DFT results

At the DFT (r2SCAN) level, a Si dangling bond (backed by three Si, a centre of the Pb family) near the interface of Si(001)/SiO$_2$ interface (0.9 Å into the Si from interface 1, total charge -1, reaction: Si-H + H in a bond of the channel → bare Si + H2) (remark: one path at one site in one model; the bonds that change differ from those named; the reactants have a lower arrangement; only H's modes are counted, with one too many at the saddle; the same calculation in HSE06 missed its lab check) shows a zero-point correction to the forward barrier (with hydrogen) of -0.074 eV, a zero-point correction to the forward barrier (with deuterium) of -0.053 eV, a zero-point correction to the reverse barrier (with hydrogen) of -0.054 eV, a zero-point correction to the reverse barrier (with deuterium) of -0.038 eV, a zero-point correction to the reaction energy (with hydrogen) of -0.021 eV and a zero-point correction to the reaction energy (with deuterium) of -0.015 eV.